Within PBE, Ni$_3$Cd$_2$Sn$_2$ (C2/m) is found to have an average DOS within approximately ±0.2 eV of the Fermi level of 0.554 states/eV per atom. Within PET-OMAD-S (machine-learned potential), Zn$_3$CdTeSe$_3$ (R3m) is found to have an isotropic aggregate V$_S$ of 2.048 km s⁻¹ and an elastic Debye temperature θ$_D$ of 233.0 K.